DFT (r2SCAN) predicts that Cu₂CdSnTe₂S₂ [Fmm2] has a magnetic moment of 0.00 μB per atom. hybrid DFT (HSE06) predicts that La2Sn3O9 [P63/mmc] has a magnetic moment of 0.00 μB per atom. hybrid DFT (HSE06) gives Na₃LiHf₂S₆ [C2/m] a magnetic moment of 0.00 μB per atom. r²SCAN+rVV10 predicts that Nd₂RhSi₃ [P6/mmm] (remark: 4f moments left out) has a magnetic moment of 0.00 μB per atom.